Calculated properties

- tetragonal Be2Li2PSb in P4mm, no. 99: DFT-PBEsol θ_D^el 377.0 K
- orthorhombic CrRu5 in Cmmm, no. 65: DFT-PBEsol θ_D^el 542.4 K
- tetragonal AlPd2SbZr2 in I-42d, no. 122: DFT-PBEsol θ_D^el 344.4 K
- rhombohedral C2SiTa in R3m, no. 160: DFT-PBEsol θ_D^el 493.0 K